First-principles data

According to G₀W₀@HSE06, Y₂Si₃O₉ (space group #193) has a least direct gap by G0W0 from HSE06 of 8.25 eV and an excess of the least direct gap over the band gap by G0W0 from HSE06 of 0.21 eV.
According to G₀W₀@HSE06, HgCd2Se2S (space group Cmc21) has a least direct gap by G0W0 from HSE06 of 1.55 eV and an excess of the least direct gap over the band gap by G0W0 from HSE06 of 0.00 eV.
At the G₀W₀@HSE06 level, MgIn₂SnN₄ (space group #121) shows a least direct gap by G0W0 from HSE06 of 1.66 eV and an excess of the least direct gap over the band gap by G0W0 from HSE06 of 0.00 eV.
In the lab, CdS0.8Te0.2 (alloy, wurtzite, P63mc) shows an optical gap of 2.0 eV (film, direct allowed transition, optical transmission). At the G₀W₀@HSE06 level, Cd₅TeS₄ (space group #119) shows a least direct gap by G0W0 from HSE06 of 1.92 eV and an excess of the least direct gap over the band gap by G0W0 from HSE06 of 0.03 eV.